Computed values

orthorhombic MoSnSe4 (Imma, No. 74)
functional: PBE
V/N: 26.8 A^3/atom

tetragonal ordered Hf0.5Zr0.5Se2 (I-4m2, No. 119)
functional: PBEsol
remark: without LO-TO splitting
highest optical phonon frequency at Γ: 205 cm⁻¹